DFT results

## chalcopyrite Ga₂SbAs
r2SCAN results
hole Fröhlich coupling constant: 0.090
Fröhlich coupling constant α_e: 0.031

## cadmium diarsenide (#98)
r2SCAN results
hole Fröhlich coupling constant: 0.37
Fröhlich coupling constant α_e: 0.41

## CdCuAgSiS₄ (#82)
r2SCAN results
hole Fröhlich coupling constant: 1.1
Fröhlich coupling constant α_e: 0.51

## beryllium diphosphide (#15)
r2SCAN results
hole Fröhlich coupling constant: 0.030
Fröhlich coupling constant α_e: 0.032

## AlInAg₂Te₄ (#82)
r2SCAN results
hole Fröhlich coupling constant: 0.39
Fröhlich coupling constant α_e: 0.20

## MgCs₃H₅ (#140)
r2SCAN results
hole Fröhlich coupling constant: 3.4
Fröhlich coupling constant α_e: 3.7

## calcite-type aluminum orthoborate
r2SCAN results
hole Fröhlich coupling constant: 3.2
Fröhlich coupling constant α_e: 2.4

## iron trialuminide (#136)
r2SCAN results
hole Fröhlich coupling constant: 0.33
Fröhlich coupling constant α_e: 0.41

## In₄Cu₃AgTe₈ (#1)
r2SCAN results
hole Fröhlich coupling constant: 0.25
Fröhlich coupling constant α_e: 0.089

## RbNbTe2 (P-6m2)
r2SCAN results
hole Fröhlich coupling constant: 0.25
Fröhlich coupling constant α_e: 0.38

## IrSbTe (#198)
r2SCAN results
hole Fröhlich coupling constant: 0.18
Fröhlich coupling constant α_e: 0.32

## NbLi₇O₆ (#146)
r2SCAN results
hole Fröhlich coupling constant: 4.4
Fröhlich coupling constant α_e: 5.9

## InAlO3 (P63/mmc)
r2SCAN results
hole Fröhlich coupling constant: 3.1
Fröhlich coupling constant α_e: 1.2

## SrAl2O4 (P21)
r2SCAN results
hole Fröhlich coupling constant: 9.3
Fröhlich coupling constant α_e: 2.9

## Zn₃MgS₄ (#215)
r2SCAN results
hole Fröhlich coupling constant: 1.3
Fröhlich coupling constant α_e: 0.62

## molybdenite (molybdenum disulphide) (#194)
r2SCAN results
hole Fröhlich coupling constant: 0.0086
Fröhlich coupling constant α_e: 0.0098

## rock salt magnesium selenide (#225)
r2SCAN results
hole Fröhlich coupling constant: 2.2
Fröhlich coupling constant α_e: 1.2

## InBiSe₂ (#160)
r2SCAN results
hole Fröhlich coupling constant: 0.57
Fröhlich coupling constant α_e: 0.55

## RbAuTe (Pmma)
r2SCAN results
hole Fröhlich coupling constant: 1.5
Fröhlich coupling constant α_e: 1.5

## wurtzite cadmium sulphide
r2SCAN results
hole Fröhlich coupling constant: 1.3
Fröhlich coupling constant α_e: 0.55

## Cu2SiS3 (Cmc21)
r2SCAN results
hole Fröhlich coupling constant: 0.35
Fröhlich coupling constant α_e: 0.30

## orthorhombic Ca₃AsN
r2SCAN results
hole Fröhlich coupling constant: 1.2
Fröhlich coupling constant α_e: 1.2

## Ga₂In₆PtO₈ (#225)
r2SCAN results
hole Fröhlich coupling constant: 3.3
Fröhlich coupling constant α_e: 0.46

## BeGeAs2 (I-42d)
r2SCAN results
hole Fröhlich coupling constant: 0.092
Fröhlich coupling constant α_e: 0.091

## elpasolite ScNaCs₂F₆
r2SCAN results
remark: The zero-point shift is larger than 1.5 eV, far beyond any that we have tested, so it's doubtful
hole Fröhlich coupling constant: 22
Fröhlich coupling constant α_e: 17

## chalcopyrite Ga₂AsP
r2SCAN results
hole Fröhlich coupling constant: 0.19
Fröhlich coupling constant α_e: 0.086

## InSbS₃ (#62)
r2SCAN results
hole Fröhlich coupling constant: 2.0
Fröhlich coupling constant α_e: 1.5

## MoLa₆O₁₂ (#148)
r2SCAN results
hole Fröhlich coupling constant: 6.9
Fröhlich coupling constant α_e: 10

## BeCu₂SiS₄ (#121)
r2SCAN results
hole Fröhlich coupling constant: 0.52
Fröhlich coupling constant α_e: 0.41

## ZnSr₂SbN (#11)
r2SCAN results
hole Fröhlich coupling constant: 0.80
Fröhlich coupling constant α_e: 1.1

## perovskite BiSrO₃
r2SCAN results
hole Fröhlich coupling constant: 2.3
Fröhlich coupling constant α_e: 1.2

## BaTiO3 (Amm2)
r2SCAN results
hole Fröhlich coupling constant: 3.6
Fröhlich coupling constant α_e: 2.5